According to rev-vdW-DF2, AlHCl* dissociation to AlH* + Cl* at the (0001) surface of cobalt (remark: this method missed its lab check; the saddle is mainly another motion than the bond's breaking) has a reaction barrier measured from the adsorbed reactant of 0.00 eV.
According to optB88-vdW//rev-vdW-DF2, MoCl2* → MoCl* + Cl* on the Mo/N-terminated β-Mo2N(001) surface (remark: the same calculation in rev-vdW-DF2 missed its lab check) has a reaction barrier measured from the adsorbed reactant of 0.67 eV.
At the r2SCAN+rVV10//rev-vdW-DF2 level, CNH2* dissociation to CNH* + H* at the (111) surface of copper (remark: the same calculation in rev-vdW-DF2 missed its lab check) shows a reaction barrier measured from the adsorbed reactant of 1.49 eV.
According to RPBE//rev-vdW-DF2, the reaction SiHF* → SiF* + H* on Si/Ti-terminated C54-TiSi2(131) (axes a < b < c) has a reaction barrier measured from the adsorbed reactant of 0.40 eV.
According to optB88-vdW//rev-vdW-DF2, cyclo[C(CHCH)CHCHCHCH]* → cyclo[C(CHC)CHCHCHCH]* + H* on Ru(10-11) (remark: the same calculation in rev-vdW-DF2 missed its lab check) has a reaction barrier measured from the adsorbed reactant of 0.46 eV.
According to rev-vdW-DF2, the fragmentation of adsorbed Al(CH3)I into AlI and CH3 adspecies on Al-terminated Al3Ta(110) (remark: this method missed its lab check; the saddle has no imaginary mode on a rigid slab; the surface itself rearranges) has a reaction barrier measured from the adsorbed reactant of 0.81 eV.
At the optB88-vdW//rev-vdW-DF2 level, the reaction Al(EtCp)(CH3)* → Al(CH3)* + (EtCp)* on Al/Co-terminated CoAl(110) (remark: the same calculation in rev-vdW-DF2 missed its lab check) shows a reaction barrier measured from the adsorbed reactant of 0.44 eV.
According to r2SCAN+rVV10//rev-vdW-DF2, splitting of CH3C(C)(CH3)NH2* into co-products CH3C(C)CH3* and NH2* on the (111) face of nickel (remark: the same calculation in rev-vdW-DF2 missed its lab check) has a reaction barrier measured from the adsorbed reactant of 1.13 eV.